GGA-PBE run on Ba2SrTi3O9 (P3m1) finished: ΔEf = -3.11 eV per atom